DFT results

According to AMSET without the carriers' screening of phonons (r2SCAN's bands fitted to HSE06's, with spin-orbit coupling), ZnSb2 in P41212 (temperature: 600, bands: hse06, carriers: electrons, doping: 19) has an inverse electron lifetime due to polar phonons in the impurity-free crystal at 600 K of 14.3 per ps and an AMSET-predicted Seebeck coefficient α at 600 K for 10¹⁹ cm⁻³ electron doping of -480 μV K⁻¹.